We ran B2GP-PLYP-D3(BJ)//ωB97X-D3(BJ) on gaseous IrCp(CO)(CNMe) (name: carbonyl(cyclopentadienyl)(methyl isocyanide)iridium) (remark: not checked against measurements; the ion is at best metastable; a dipole-bound anion wouldn't show in this basis) and found that its adiabatic electron affinity is -0.10 eV. When monoclinic Mo3Y2Si4 (space group #14) (r²SCAN geometry, c < a < b setting) is calculated with r2SCAN, the mean Fermi velocity is 2.46 ×10⁵ m/s. We ran RPBE//rev-vdW-DF2 on the reaction Sc(Me-amd)Cp2(g) + 2 [AlI3]2(g) + 5 H2(g) → Al3Sc(s) + AlCp(g) + CpH(g) + CH3NCCH2(g) + HCN(g) + 12 HI(g) (Me-amd: N,N'-dimethylacetamidinate) (remark: this method missed its lab check, putting depositions too far uphill) and found that its electronic reaction energy is 17.43 eV, its reaction free energy with each gas at 1 bar (200 °C) is 10.79 eV, its reaction free energy with each gas at 1 bar (300 °C) is 9.59 eV and its reaction free energy with each gas at 1 bar (400 °C) is 8.41 eV. We ran transition-state theory on r²SCAN+rVV10 on the reaction O-H* + Hf(NMe2)4 → O-Hf(NMe2)3* + HNMe2 (Hf(NMe2)4 = tetrakis(dimethylamido)hafnium) at a full inhibitor layer of acetylacetone (enol) (bound by Hacac + OH* → C5H7O2* + H2O; 2.8 per nm²) on Cu2O(100) with 5.6 bridging OH per 100 Å² (model for the native oxide on copper) (lateral cell area 1.43 nm², under 10 Pa of gas) (remark: not checked against measurements; with estimated vibrations) and found that its Arrhenius activation energy of the reaction from the adsorbed state (250 °C) is 2.08 eV, its log10 of the prefactor of the reaction from the adsorbed state in s⁻¹ (250 °C) is 9.9, its log10 of the rate constant of the reaction from the adsorbed state in s⁻¹ (250 °C) is -10.1, its log10 of the reverse rate constant in s⁻¹ (250 °C) is 5.6 and its log10 of the reaction probability per collision (250 °C) is -24.3. When interstitial Cu in cubic BAs (space group F-43m) (charge +1, no free-carrier scattering) is calculated with PBEsol (partly with r²SCAN force constants) + T-matrix and Boltzmann transport (remark: the same calculation in r2SCAN missed its lab check on dopants that give free carriers), the threshold defect concentration (lowering the lattice thermal conductivity at 300 K by 10%) is 6.3e+17 cm⁻³ and the threshold defect concentration (lowering the lattice thermal conductivity at 300 K by 50%) is 6.8e+18 cm⁻³. When the gas-phase dissociative electron attachment e⁻ + SbHMe → SbMe + H⁻ is calculated with CCSD(T)//ωB97X-D3(BJ) (remark: not checked against measurements), the thermochemical threshold energy at 0 K is 1.86 eV. We ran rev-vdW-DF2 on r²SCAN+rVV10 geometries on one HF molecule in amorphous Si4O5N2 (at one cell's bottleneck, in a ring of 8 Si, 1 N and 7 O atoms, centred 2.34 Å from the nearest atom of the undisturbed glass, closest contact H to O 1.80 Å) (remark: not checked against measurements; a learned potential made the glass; for the intact gas, which may also react with the glass; one of the path's saddles is unconfirmed, so the barrier may be too low; the top is approximate, as no saddle converged) and found that its barrier to permeation (highest point of the easiest path through the glass, relative to the free gas) is 0.12 eV and its barrier to diffusion (highest point of the easiest path through the glass, relative to the lowest site) is 0.58 eV. When gaseous Zr(OMe)3(OSiMe3) is calculated with PBE0-D3(BJ), the shortest Zr-O distance (centre to ligand) is 1.923 Å, the longest Zr-O distance (centre to ligand) is 1.947 Å, the intrinsic atomic orbital charge on the central Zr is 1.63 e and the Bader charge on the central Zr is 2.65 e. We ran r²SCAN with a full core hole on an O atom (neighbours Ga at 1.84 Å (which has 4 O), Ga at 1.87 Å (5 O), Zn at 2.02 Å (4 O)) in amorphous oxide with a metal composition of In:Ga:Zn = 1:1:2 (pristine structure from quench run 4, 1 eV line broadening, absolute energy scale set by the measured peak of ZnO) (remark: not checked against measurements; a learned potential made the glass) and found that its peak cross-section of the O K-edge absorption (1st of 3 peaks) is 1.32 Mb, its peak cross-section of the O K-edge absorption (2nd of 3 peaks) is 0.73 Mb and its peak cross-section of the O K-edge absorption (3rd of 3 peaks) is 0.54 Mb. When an In atom (bonded to 6 O; 3.96 Å from the defect) at an O vacancy (charge 0; the missing O was bonded to 2 In and 1 Ga; nearest metals In at 1.7 Å, In at 1.9 Å, Ga at 2.3 Å, In at 3.3 Å and In at 3.7 Å) in amorphous oxide with a metal composition of In:Ga:Zn = 3:1:2 is calculated with HSE06 on r²SCAN geometries (remark: such values missed their lab check, which had only other elements; a learned potential made the glass; it may ionize in a larger cell), the quadrupole coupling C_Q of ¹¹⁵In is -209 MHz. When gaseous CBr2⁻ (doublet, anion of: dibromomethylene) is calculated with ωB97X-D3(BJ), the C-Br distance (center to ligand) is 2.027 Å and the Br-C-Br angle is 104 degrees. We ran RPBE on rescaled rev-vdW-DF2 geometries on inward diffusion of B at the stepped Mo(321) surface (1.8 B atoms/nm², from its most stable site up to 2.15 Å deep to that 2.15 to 4.3 Å deep) (remark: not checked against measurements) and found that its overall barrier (without zero-point energy) is 1.85 eV. We ran r2SCAN on a pair made of Al at a substitutional site and In at a substitutional site (Al_Si–In_Si) in Si (elemental silicon) (most favourable atomic arrangement for each defect charge) and found that its relaxation volume (charge -1, Fermi level at the valence band top) is 16.5 Å³, its relaxation volume (charge -1, Fermi level at the conduction band bottom) is 19.4 Å³, its slope of the formation energy with tensile biaxial strain in the (001) plane (charge -1, Fermi level at the valence band top) is -127 meV/%, its slope of the formation energy with tensile strain under uniaxial stress along [110] (charge -1, Fermi level at the valence band top, minimum over orientations) is -88 meV/% and its slope of the formation energy with tensile strain under uniaxial stress along [110] (charge -1, Fermi level at the valence band top, maximum over orientations) is -30 meV/%. When rutile zinc(II) fluoride is calculated with RPBE//rev-vdW-DF2 (remark: not checked against measurements), the formation energy is -2.2 eV/atom. In the lab, it shows a formation enthalpy of -764.4 kJ/mol (298 K, fluorine bomb calorimetry). When BuOH adsorbed on β-Si3N4(0001) with 6.0 NH2 and 6.0 NH per nm² (undissociated, 0.67 molecules/nm²) is calculated with r²SCAN+rVV10 (remark: not checked against measurements), the adsorption energy (negative if bound) is -0.71 eV. When the (5 -1 1) surface plane of cubic RuAl (ruthenium monoaluminide) (space group #221) (unreconstructed, vicinal to Al-ended (100), third lowest-energy edge termination in PBEsol at midway chemical potentials, whose least coordinated atom is Al with 7 neighbours, with 1 fewer Al atom per period than the crystal and its terraces would have) is calculated with r²SCAN+rVV10 on rescaled PBEsol geometries (remark: not checked against measurements; run without spin, though a magnetic state lies lower), the work function is 4.0 eV. We ran HSE06 on an O vacancy (V_O) in bixbyite yttrium(III) oxide (most favourable atomic arrangement for each defect charge) (remark: not checked against measurements) and found that its relaxation volume (charge +1, Fermi level at the valence band top) is 0.9 Å³ and its relaxation volume (charge +1, Fermi level at the conduction band bottom) is 5.6 Å³. We ran r2SCAN on a Ga atom (bonded to 5 O; to 4 O without the defect; 3.91 Å from the defect) at an O vacancy (charge 0; the missing O was bonded to 3 Ga; nearest metals Ga at 1.7 Å, Ga at 1.9 Å, Ga at 3.1 Å, Ga at 3.2 Å and Ga at 3.7 Å) in amorphous Ga2O3 (remark: not checked against measurements; a learned potential made the glass; includes a lasting rearrangement of the glass; with the core hole its sign may differ) and found that its initial-state Ga 1s binding-energy shift (relative to its element's mean in the defect-free film) is 0.17 eV and its initial-state Ga 1s binding-energy shift (relative to the same atom without the defect) is -0.07 eV. When Sr-doped tetragonal (P42/nmc) ZrO2 with Sr on 3.12% of cation sites and compensating vacancies on 1.56% of O sites (cell and ions relaxed to zero stress, single Zr31SrO63 SQS cell) is calculated with HSE06 (remark: not checked against measurements), the shortest edge of the pseudocubic cell is 5.096 Å, the middle edge of the pseudocubic cell is 5.096 Å and the longest edge of the pseudocubic cell is 5.204 Å. We ran binary-encounter-Bethe (BEB) theory on Hartree-Fock orbitals with an ωB97M-V threshold on gaseous Ru(OH)3 (name: trihydroxoruthenium) (remark: not checked against measurements; Hartree-Fock's electronic state may differ from DFT's) and found that its peak total electron-impact ionization cross section is 9.86 Å² and its electron energy at the peak of the ionization cross section is 94 eV. We ran RPBE//rev-vdW-DF2 on CH3C(CH)OH adsorbed on Ru/Si-terminated CsCl-type RuSi(110) (remark: the same calculation in rev-vdW-DF2 missed its lab check) and found that its formation energy (against CH4(g), H2O(g) and H2(g)) is 4.41 eV. We ran a collision-limit estimate on ωB97M(2)//PBE0-D3(BJ) on the gas-phase reaction Mg(iPr-fmd)2 → Mg(iPr-fmd) + iPr-fmd (iPr-fmd: N,N'-diisopropylformamidinato) (remark: not checked against measurements) and found that its log10 of an upper bound on the high-pressure rate constant in s⁻¹ (200 °C) is -27.4, its log10 of an upper bound on the high-pressure rate constant in s⁻¹ (300 °C) is -18.9 and its log10 of an upper bound on the high-pressure rate constant in s⁻¹ (400 °C) is -12.9. We ran scalar-relativistic PBE0 on a neutral Ag atom interacting with a neutral I atom in vacuum (lowest-energy state found, with respect to the isolated atoms) (remark: not checked against measurements) and found that its interaction energy (1.4 Å apart) is 46.03 eV, its interaction energy (1.5 Å apart) is 29.20 eV, its interaction energy (1.6 Å apart) is 18.18 eV, its interaction energy (1.8 Å apart) is 6.014 eV, its interaction energy (2 Å apart) is 0.621 eV and its interaction energy (2.2 Å apart) is -1.666 eV. When the removal of one surface atom as Rh(g) on Rh(111) at zero adsorbate coverage (surface area of 0.75 nm² per cell) is calculated with r²SCAN+rVV10 (remark: not checked against measurements; an upper bound; its electronic state is in doubt; r2SCAN+rVV10's magnetism here may be an artefact), the removal energy (at the easiest site found, with any ligands taken from the surface) is 7.18 eV. When an O atom (bonded to 4 In; 3.37 Å from the defect) at interstitial H (charge +1; as a hydroxyl; nearest metals In at 2.6 Å, In at 2.7 Å, In at 2.8 Å, In at 2.9 Å and In at 3.0 Å) in a-InGaO (In:Ga = 3:1) is calculated with r2SCAN (remark: such values missed their lab check; a learned potential made the glass; includes a lasting rearrangement of the glass), the quadrupole coupling C_Q of ¹⁷O is -1.94 MHz and the field-gradient asymmetry η is 0.43. When gaseous RhH(CO)4 (name: tetracarbonylhydridorhodium) is calculated with ωB97M-V without VV10//ωB97X-D3(BJ), the dipole moment is 0.75 D. When gaseous NiCl2(C2H4) (name: dichloro(ethylene)nickel) is calculated with r²SCAN-D4//ωB97X-D3(BJ) (remark: the singlet is spin-contaminated, so the true gap may differ much), the electronic energy of the singlet relative to the triplet is 0.21 eV. When an isolated pair of neutral Cl and Os atoms (lowest electronic state found, relative to the separate atoms) is calculated with scalar-relativistic PBE0 (remark: not checked against measurements), the interaction energy (0.7 Å apart) is 574.7 eV, the interaction energy (0.8 Å apart) is 347.4 eV and the interaction energy (0.9 Å apart) is 211.7 eV. We ran HSE06 on r²SCAN geometries on an O atom (bonded to 2 In, 1 Ga and 1 Zn; 3.06 Å from the defect) at an O vacancy (charge +2; the missing O was bonded to 1 In, 1 Ga and 1 Zn; nearest metals In at 2.2 Å, Ga at 2.4 Å, Zn at 2.7 Å, Zn at 2.8 Å and In at 3.2 Å) in amorphous InGaZnO4 (remark: such values missed their lab check; a learned potential made the glass) and found that its quadrupole coupling C_Q of ¹⁷O is 3.32 MHz. We ran rev-vdW-DF2 on a 5-layer stack of WS2 in AbA BcB CbC BaB AcA stacking (stacking order: bottom → top, anions: uppercase) (remark: not checked against measurements) and found that its mean electrostatic potential at layer 2's atoms minus layer 1's (from the bottom) is -52.4 mV, its mean electrostatic potential at layer 3's atoms minus layer 2's (from the bottom) is -0.5 mV, its mean electrostatic potential at layer 4's atoms minus layer 3's (from the bottom) is -60.7 mV and its mean electrostatic potential at layer 5's atoms minus layer 4's (from the bottom) is -68.9 mV. When the gas-phase dissociative electron attachment e⁻ + HfF3(NMe2) → HfF3 + NMe2⁻ is calculated with CCSD(T)//ωB97X-D3(BJ) (remark: not checked against measurements), the thermochemical threshold energy at 0 K is 3.65 eV. We ran ωB97M-V//r²SCAN+rVV10 on RuO4 adsorbed on amorphous Al2O3 with 7.2 OH/nm² (A = 1.11 nm² per cell) (remark: not checked against measurements; includes a surface proton's move; one patch of a glass that a learned potential made; the slab has a lower form) and found that its molecular adsorption energy (negative if bound) is -0.84 eV.